BaO₁₂W₄ (space group Im3̄m, no. 229), Oᵢ⁰, calculated in a cell of 34 atoms
functional: HISS
density of states within about 0.4 eV of the Fermi level: 0.270 states/eV per atom

Sr4Zn3Ge (space group Pmm2), neutral Zn vacancy (site 1 of 3), 32-atom cell
functional: SOGGA11
density of states within about 0.4 eV of the Fermi level: 0.718 states/eV per atom

CdGaPd₄ (space group P1, no. 1)
functional: optPBE-vdW
density of states within about 0.4 eV of the Fermi level: 0.344 states/eV per atom

CMoNTi (space group P3̄m1, no. 164), V(Ti)⁰ (next to 6 N), calculated in a cell of 32 atoms
functional: OFR2
density of states within about 0.4 eV of the Fermi level: 0.412 states/eV per atom

CoTa₂Ti₂ (space group I4/mmm, no. 139)
functional: DFT (PBEsol)
remark: doubtful: the average over energy may be far from the value at the Fermi level itself, and can even change the other way
density of states within about 0.4 eV of the Fermi level: 1.144 states/eV per atom

Sr2MnO3F (space group P4/nmm), K substituting for Sr (next to 5 F and 4 O), 12.5% K
functional: HSE06 hybrid DFT
remark: not the ground state
density of states within about 0.4 eV of the Fermi level: 0.035 states/eV per atom
spin polarisation near the Fermi level: 100 %
net spin moment of the cell: 15 μB
largest spin moment on one atom: 3.487 μB

CoSe₂Ti₃Zr₃ (space group P6̄2m, no. 189), Cl(Se), doped with 8.33% chlorine
functional: mBEEF
density of states within about 0.4 eV of the Fermi level: 0.749 states/eV per atom

YNiO3 (space group R-3c)
functional: r2SCAN meta-GGA
density of states within about 0.4 eV of the Fermi level: 0.114 states/eV per atom
spin polarisation near the Fermi level: 95.39 %
largest spin moment on one atom: 0.963 μB
measured: YNiO3 (phase not stated): ordered moment = 0.7 μB (for Ni, Ni4+ site, contracted octahedra, neutron diffraction)

CaZnGe (space group P-6m2)
functional: HSE06 hybrid DFT
density of states within about 0.4 eV of the Fermi level: 0.161 states/eV per atom

Hf4BN3 (space group Pm-3m)
functional: HSE06 hybrid DFT
density of states within about 0.4 eV of the Fermi level: 0.231 states/eV per atom

Pd3Au2SnAs2 (space group Cm)
functional: rev-vdW-DF2
density of states within about 0.4 eV of the Fermi level: 0.401 states/eV per atom

CrRu₄Ti₃ (space group P4/mmm, no. 123), V(Cr)⁰, calculated in a cell of 32 atoms
functional: DFT (PBEsol)
density of states within about 0.4 eV of the Fermi level: 0.570 states/eV per atom
spin polarisation near the Fermi level: 11.46 %
largest spin moment on one atom: 1.786 μB

HgInMgY (space group Imm2, no. 44)
functional: MVS
density of states within about 0.4 eV of the Fermi level: 0.291 states/eV per atom

CuNi₃SbSn₂ (space group Cm, no. 8)
functional: DFT-LDA
density of states within about 0.4 eV of the Fermi level: 0.462 states/eV per atom

Co₈HfMg₃ (space group P3m1, no. 156), V(Mg)⁰ (next to 12 Co and 4 Mg), calculated in a cell of 36 atoms
functional: DFT (PBEsol)
density of states within about 0.4 eV of the Fermi level: 1.163 states/eV per atom
spin polarisation near the Fermi level: -44.58 %
largest spin moment on one atom: 1.380 μB

PdRu₃Sc₄ (space group P4/mmm, no. 123)
functional: OFR2
density of states within about 0.4 eV of the Fermi level: 0.599 states/eV per atom

Zr3VCo2 (space group Fmm2)
functional: r2SCAN meta-GGA
density of states within about 0.4 eV of the Fermi level: 1.216 states/eV per atom

GaInPd₉Ta (space group I4/mmm, no. 139)
functional: r2SCAN meta-GGA
density of states within about 0.4 eV of the Fermi level: 0.394 states/eV per atom
energy of mixing from TaPd9Ga2 and TaPd9In2 in the I4/mmm structure: 2.522 meV/atom

PdTi₅ (space group Cmmm, no. 65), Ta(Ti) (site 2 of 3), 1 out of 20
functional: r2SCAN meta-GGA
density of states within about 0.4 eV of the Fermi level: 1.317 states/eV per atom

rock-salt InSe (space group Fm-3m)
functional: DFT (PBEsol)
density of states within about 0.4 eV of the Fermi level: 0.437 states/eV per atom

Pt₄SbSrZn (space group P1̄, no. 2), V(Pt)⁰ (site 3 of 4), calculated in a cell of 42 atoms
functional: HSE06 hybrid DFT
density of states within about 0.4 eV of the Fermi level: 0.278 states/eV per atom

Al₄AuRu₃ (space group Pmmm, no. 47), Ge(Al) (next to 6 Al and 8 Ru), 1 out of 16
functional: HSE06 hybrid DFT
density of states within about 0.4 eV of the Fermi level: 0.135 states/eV per atom

ordered TaWS₃.₅Te₀.₅ (space group P1, no. 1), V(S)⁰ (site 6 of 7), calculated in a cell of 24 atoms
functional: r2SCAN+D3(BJ)-ATM
density of states within about 0.4 eV of the Fermi level: 0.321 states/eV per atom

ZrSi2 (space group Cmcm)
functional: DFT-LDA
density of states within about 0.4 eV of the Fermi level: 0.252 states/eV per atom

GaPtSr (space group P6̄m2, no. 187), Hg(Ga), 1 out of 8
functional: mBEEF
density of states within about 0.4 eV of the Fermi level: 0.560 states/eV per atom

C11b AlCr₂ (space group I4/mmm, no. 139), Ca(Cr), 1 out of 18
functional: DFT (PBEsol)
density of states within about 0.4 eV of the Fermi level: 0.793 states/eV per atom

ordered Mg₀.₆₂₅Zn₀.₃₇₅ (space group P6₃/mcm, no. 193), Au(Mg) (8-fold site), 1 out of 20
functional: SCAN+rVV10
density of states within about 0.4 eV of the Fermi level: 0.318 states/eV per atom

HfZr2Se2Te4 (space group Cm)
functional: DFT-LDA
density of states within about 0.4 eV of the Fermi level: 0.292 states/eV per atom

MgNiSi (space group I4/mmm, no. 139)
functional: HISS
density of states within about 0.4 eV of the Fermi level: 0.299 states/eV per atom

BiNi₆Sn₇ (space group Pm, no. 6)
functional: DFT (PBEsol)
density of states within about 0.4 eV of the Fermi level: 0.442 states/eV per atom

Ir4Ni5 (space group I4/mmm)
functional: r2SCAN meta-GGA
density of states within about 0.4 eV of the Fermi level: 1.387 states/eV per atom

Al₁₆Ir₇Ti₆ (space group Fm3̄m, no. 225), V(Ir)⁰ (site 1 of 2), calculated in a cell of 29 atoms
functional: r2SCAN meta-GGA
density of states within about 0.4 eV of the Fermi level: 0.439 states/eV per atom